DFT results

Task: estimate the HSE06-D3(BJ)//r2SCAN+rVV10 result for the reaction Hf* + 4 F* + 4 Si(CH3)3(OCH3)(g) → Hf(OCH3)4(g) + 4 SiF(CH3)3(g) at the added Hf atom (originally bonded to 6 F) on HfF₄(100) with a single extra HfF₄ formula unit (surface unit cell of 1.52 nm²) (remark: r2SCAN+rVV10 missed its lab check on which materials etch).
Answer: overall energy of reaction per atom etched 1.36 eV

Task: estimate the RPBE//r2SCAN+rVV10 result for the reaction Mg* + 2 F* + 2 Hdmae(g) → Mg vacancy + Mg(dmae)2(g) + 2 HF(g) (dmae = 2-dimethylaminoethoxide) at a top Mg atom (originally bonded to 5 F) on (110) facet of MgF₂ (surface unit cell of 1.58 nm²) (remark: r2SCAN+rVV10 missed its lab check on which materials etch).
Answer: overall energy of reaction per atom etched 4.74 eV

Task: estimate the ωB97M-V//r2SCAN+rVV10 result for the reaction Fe* + 3 F* + SiBr4(g) → Fe vacancy + FeF2Br(g) + SiFBr3(g) at a top Fe atom (originally bonded to 5 F) on FeF3(01-12) at its fivefold site (1.33 nm² cell) (remark: r2SCAN+rVV10 missed its lab check on which materials etch).
Answer: overall energy of reaction per atom etched 4.00 eV

Q: What does rev-vdW-DF2//r2SCAN+rVV10 give for the reaction Zn* + 2 F* + DME(g) → Zn vacancy + ZnF2(DME)(g) (DME = 1,2-dimethoxyethane) at a top Zn atom (originally bonded to 5 F) on ZnF2(110) (1.65 nm² cell) (remark: not checked against measurements)?
A: The overall energy of reaction per atom etched is 2.15 eV.

Task: estimate the rev-vdW-DF2//r2SCAN+rVV10 result for the etch reaction MnCl2(s) + 2 HBr(g) → MnBr2(g) + 2 HCl(g) of solid MnCl₂ (R-3m) (remark: only r2SCAN+rVV10 has a lab check's verdict).
Answer: overall energy of reaction per atom etched 1.72 eV

Q: What does rev-vdW-DF2//r2SCAN+rVV10 give for the reaction Y* + 3 F* + 3 SiI4(g) → Y vacancy + YI3(g) + 3 SiFI3(g) at a top Y atom (originally bonded to 8 F) on (010) facet of YF₃ (surface unit cell of 1.66 nm²) (remark: r2SCAN+rVV10 missed its lab check on which materials etch)?
A: The overall energy of reaction per atom etched is 4.64 eV.

Task: estimate the rev-vdW-DF2//r2SCAN+rVV10 result for the reaction Al* + 3 F* + 2 H2O(g) → Al vacancy + AlF(OH)2(g) + 2 HF(g) at a top Al atom (originally bonded to 6 F) on α-AlF₃(011̄2) at its sixfold-coordinated site (surface unit cell of 1.92 nm²) (remark: r2SCAN+rVV10 missed its lab check on which materials etch).
Answer: overall energy of reaction per atom etched 5.72 eV

Q: What does HSE06-D3(BJ)//r2SCAN+rVV10 give for the etch reaction SrF2(s) + 2 HCOOH(g) → Sr(HCOO)2(g) + 2 HF(g) of bulk SrF2 (Fm-3m) (remark: only r2SCAN+rVV10 has a lab check's verdict)?
A: The overall energy of reaction per atom etched is 3.74 eV.

Q: What does ωB97M-V//r2SCAN+rVV10 give for the reaction Sn* + 4 F* + 2 HI(g) → Sn vacancy + SnF2I2(g) + 2 HF(g) at a top Sn atom (originally bonded to 5 O and 1 F) on rutile-structured SnO₂(110) after surface fluorination to 9.3 F/nm² (surface unit cell of 1.29 nm²) (remark: r2SCAN+rVV10 missed its lab check on which materials etch; sensitive to the slab's thickness)?
A: The overall energy of reaction per atom etched is 4.58 eV.

Task: estimate the rev-vdW-DF2//r2SCAN+rVV10 result for the reaction Al* + 3 F* + 2 CH3CN(g) → Al vacancy + AlF3(CH3CN)2(g) at a top Al atom (originally bonded to 3 F and 3 O) on surface-fluorinated α-Al₂O₃(0001), 10.2 F nm⁻² (restructured surface, 1.37 nm² supercell) (remark: not checked against measurements; the surface has many rebuilt forms, and lower ones may exist).
Answer: overall energy of reaction per atom etched 2.35 eV

Q: What does rev-vdW-DF2//r2SCAN+rVV10 give for the reaction Cd* + 2 F* + HNMe2(g) → Cd vacancy + CdF(NMe2)(g) + HF(g) at a top Cd atom (originally bonded to 7 F) on (111) facet of CdF₂ (surface unit cell of 1.50 nm²) (remark: r2SCAN+rVV10 missed its lab check on which materials etch)?
A: The overall energy of reaction per atom etched is 4.29 eV.

Q: What does r2SCAN+rVV10 give for the reaction Mg* + 2 Hdmae(g) → Mg vacancy holding 2 H + Mg(dmae)2(g) (dmae = 2-dimethylaminoethoxide) at a top Mg atom (originally bonded to 5 O) on clean (100) surface of MgO (surface unit cell of 1.41 nm²) (remark: this method missed its lab check on which materials etch)?
A: The overall energy of reaction per atom etched is 1.31 eV.

Q: What does r2SCAN+rVV10 give for the reaction Ga* + 3 F* + 3 Zn(C2H5)2(g) → Ga vacancy + Ga(C2H5)3(g) + 3 ZnF(C2H5)(g) at a top Ga atom (originally bonded to 6 F) on GaF₃ (011̄2) facet at its site of sixfold coordination (surface unit cell of 2.01 nm²) (remark: this method missed its lab check on which materials etch)?
A: The overall energy of reaction per atom etched is 3.91 eV.

Q: What does ωB97M-V//r2SCAN+rVV10 give for the reaction Y* + 3 F* + Si(CH3)3(OCH3)(g) → Y vacancy + YF2(OCH3)(g) + SiF(CH3)3(g) at a top Y atom (originally bonded to 3 O and 3 F) on fluorine-terminated bixbyite-type Y₂O₃(111) with a F surface density of 3.1 nm⁻² (surface unit cell of 1.94 nm²) (remark: r2SCAN+rVV10 missed its lab check on which materials etch)?
A: The overall energy of reaction per atom etched is 9.04 eV.

Task: estimate the HSE06-D3(BJ)//r2SCAN+rVV10 result for the etch reaction LaCl3(s) + 3 CH3SH(g) → La(SCH3)3(g) + 3 HCl(g) of bulk LaCl3 (P63/m) (remark: only r2SCAN+rVV10 has a lab check's verdict).
Answer: overall energy of reaction per atom etched 6.13 eV

Task: estimate the r2SCAN+rVV10 result for the reaction Hf* + 4 F* + 2 CH3SH(g) → Hf vacancy + HfF2(SCH3)2(g) + 2 HF(g) at a top Hf atom (originally bonded to 6 F; already out on the surface, 6.3 Å from its lattice site) on F-covered monoclinic HfO₂(1̄11), 18.3 F atoms/nm² (restructured surface, 1.31 nm² supercell) (remark: this method missed its lab check on which materials etch; the surface has many rebuilt forms, and lower ones may exist; the surface is metastable, as it has a lower form).
Answer: overall energy of reaction per atom etched 4.43 eV

Task: estimate the HSE06-D3(BJ)//r2SCAN+rVV10 result for the reaction Ti* + 4 F* + 4 HCOOH(g) → Ti vacancy + Ti(HCOO)4(g) + 4 HF(g) at a top Ti atom (originally bonded to 4 O and 2 F) on fluorinated anatase TiO₂(101) (10.3 F nm⁻²) (surface unit cell of 1.16 nm²) (remark: r2SCAN+rVV10 missed its lab check on which materials etch).
Answer: overall energy of reaction per atom etched 5.38 eV

Task: estimate the HSE06-D3(BJ)//r2SCAN+rVV10 result for the reaction Zr* + 4 F* + CH3COOH(g) → Zr vacancy + ZrF3(CH3COO)(g) + HF(g) at a top Zr atom (originally bonded to 6 F) on β-phase ZrF₄(100) (surface unit cell of 1.54 nm²) (remark: r2SCAN+rVV10 missed its lab check on which materials etch).
Answer: overall energy of reaction per atom etched 3.21 eV

Q: What does r2SCAN+rVV10 give for the reaction Ba* + 2 F* + 2 HCOOH(g) → Ba vacancy + Ba(HCOO)2(g) + 2 HF(g) at a top Ba atom (originally bonded to 7 F) on BaF2(111) (1.48 nm² cell) (remark: this method missed its lab check on which materials etch)?
A: The overall energy of reaction per atom etched is 5.59 eV.

Q: What does r2SCAN+rVV10 give for the reaction Hf* + 4 F* + Hdmae(g) → Hf vacancy + HfF3(dmae)(g) + HF(g) (dmae = 2-dimethylaminoethoxide) at a top Hf atom (originally bonded to 6 F) on HfF4(100) (1.52 nm² cell) (remark: this method missed its lab check on which materials etch)?
A: The overall energy of reaction per atom etched is 3.29 eV.

Task: estimate the r2SCAN+rVV10 result for the reaction In* + 3 F* + en(g) → In vacancy + InF3(en)(g) (en = ethylenediamine) at a top In atom (originally bonded to 6 F) on (011̄2) facet of InF₃ (surface unit cell of 1.17 nm²) (remark: not checked against measurements).
Answer: overall energy of reaction per atom etched 2.78 eV

Task: estimate the r2SCAN+rVV10 result for the reaction Ni* + 2 HCl(g) + 2 CO(g) → NiCl2(CO)2(g) + H2(g) at the added Ni atom (originally bonded to 3 Ni) on (111) surface of nickel with one adatom (surface unit cell of 1.30 nm²) (remark: not checked against measurements).
Answer: overall energy of reaction per atom etched -2.25 eV

Task: estimate the ωB97M-V//r2SCAN+rVV10 result for the reaction Pb* + 2 F* + CO(g) → Pb vacancy + PbF2(CO)(g) at a top Pb atom (originally bonded to 7 F) on β-phase PbF₂(111) (surface unit cell of 1.35 nm²) (remark: not checked against measurements; the vacancy's form may be peculiar to r2SCAN+rVV10).
Answer: overall energy of reaction per atom etched 2.71 eV

Task: estimate the rev-vdW-DF2//r2SCAN+rVV10 result for the reaction Cu* + Cl* + Hhfac(g) → Cu vacancy + Cu(hfac)(g) + HCl(g) at a top Cu atom (originally bonded to 3 Cl) on CuCl(110) (1.60 nm² cell) (remark: r2SCAN+rVV10 missed its lab check on which materials etch; the whole slab distorted, so it may not be the real surface).
Answer: overall energy of reaction per atom etched 2.53 eV

Q: What does rev-vdW-DF2//r2SCAN+rVV10 give for the reaction Cu* + Br* + PMe3(g) → Cu vacancy + CuBr(PMe3)(g) at a top Cu atom (originally bonded to 3 Br) on (110) facet of CuBr (surface unit cell of 1.78 nm²) (remark: not checked against measurements; the whole slab distorted, so it may not be the real surface)?
A: The overall energy of reaction per atom etched is 0.16 eV.

Q: What does RPBE//r2SCAN+rVV10 give for the etch reaction 1/2 Ga2O3(s) + 3 HCl(g) + NMe3(g) → GaCl3(NMe3)(g) + 1.5 H2O(g) of solid Ga₂O₃ (C2/m) (remark: only r2SCAN+rVV10 has a lab check's verdict)?
A: The overall energy of reaction per atom etched is -2.06 eV.

Q: What does r2SCAN+rVV10 give for the etch reaction 1/2 Cu2O(s) + HCl(g) + TMEDA(g) → CuCl(TMEDA)(g) + 0.5 H2O(g) (TMEDA = tetramethylethylenediamine) of bulk Cu2O (Pn-3m)?
A: The overall energy of reaction per atom etched is -0.43 eV.

Q: What does rev-vdW-DF2//r2SCAN+rVV10 give for the reaction Li* + F* + 2 THF(g) → Li vacancy + LiF(THF)2(g) at a top Li atom (originally bonded to 5 F) on (100) facet of LiF (surface unit cell of 1.18 nm²) (remark: not checked against measurements)?
A: The overall energy of reaction per atom etched is 2.26 eV.

Task: estimate the ωB97M-V//r2SCAN+rVV10 result for the reaction Hf* + 4 F* + 3 SiH4(g) → Hf vacancy + HfH3F(g) + 3 SiH3F(g) at a top Hf atom (originally bonded to 6 F) on amorphous-state HfOF₂ (surface unit cell of 1.39 nm²) (remark: r2SCAN+rVV10 missed its lab check on which materials etch; one site of one small amorphous model).
Answer: overall energy of reaction per atom etched 6.29 eV

Q: What does HSE06-D3(BJ)//r2SCAN+rVV10 give for the etch reaction ScF3(s) + H2O(g) → ScF2(OH)(g) + HF(g) of solid ScF₃ (Pm-3m) (remark: only r2SCAN+rVV10 has a lab check's verdict)?
A: The overall energy of reaction per atom etched is 4.26 eV.

Q: What does rev-vdW-DF2//r2SCAN+rVV10 give for the etch reaction LaF3(s) + 2 CH3SH(g) → LaF(SCH3)2(g) + 2 HF(g) of solid LaF₃ (P-3c1) (remark: only r2SCAN+rVV10 has a lab check's verdict)?
A: The overall energy of reaction per atom etched is 5.85 eV.

Task: estimate the ωB97M-V//r2SCAN+rVV10 result for the reaction Zn* + 2 Cl* + 2 pyridine(g) → Zn vacancy + ZnCl2(py)2(g) (py = pyridine) at a top Zn atom (originally bonded to 4 Cl) on delta-ZnCl₂ (100) (surface unit cell of 1.82 nm²) (remark: not checked against measurements).
Answer: overall energy of reaction per atom etched 0.41 eV